At the HSE06 on r2SCAN geometries level, GaAlAs2 (space group P-4m2) in which Si replaces 6.25% of the Ga atoms (6.8×10²⁰ cm⁻³) (non-SOC calculation, ordered alloy host at its undoped r2SCAN lattice constants, periodic neutral impurity array) (remark: not checked against measurements) shows an energy separation of the Γ valley from the lowest conduction band minimum in the undoped crystal of 0.051 eV, a doping shift ΔE_Γ − ΔE_c of the CB valley at Γ relative to the band edge of 0.019 eV, a conduction valley energy at k = 0.94·M (from Γ) relative to the CBM in the undoped host of 0.254 eV and a doping-induced change in the energy of the conduction valley at 0.94 of the way along Γ→M relative to the CBM of 0.054 eV.
At the TASK on r2SCAN geometries level, cadmium-doped germanium (Fd-3m) with a substitutional dopant concentration of 3.4×10²⁰ cm⁻³ (0.781 at.%) (periodic dopants in charge state q = 0, undoped lattice parameters from r2SCAN, w/o SOC, CB edge taken as E_c(L)) (remark: not checked against measurements) shows an energy separation of the Γ valley from the lowest conduction band minimum in the undoped crystal of -0.077 eV, a doping shift ΔE_Γ − ΔE_c of the CB valley at Γ relative to the band edge of 0.001 eV, an energy of the conduction-band valley 0.81 of the way from the zone centre to X in the undoped crystal, measured from the conduction-band edge of 0.439 eV and an energy shift upon doping of the conduction valley at 0.81 of the Γ–X distance, measured from the band edge of -0.002 eV.
At the DFT-r2SCAN level, GaAlAs2 (P-4m2) with Te on 6.25% of the As sites (1.4×10²¹ cm⁻³) (ordered alloy, periodic array of neutral dopants, at the undoped r2SCAN lattice, no spin-orbit coupling) (remark: not checked against measurements) shows an energy separation of the Γ valley from the lowest conduction band minimum in the undoped crystal of 0.074 eV, a doping shift ΔE_Γ − ΔE_c of the CB valley at Γ relative to the band edge of -0.039 eV, a conduction valley energy at k = 0.94·M (from Γ) relative to the CBM in the undoped host of 0.303 eV and a doping-induced change in the energy of the conduction valley at 0.94 of the way along Γ→M relative to the CBM of -0.036 eV.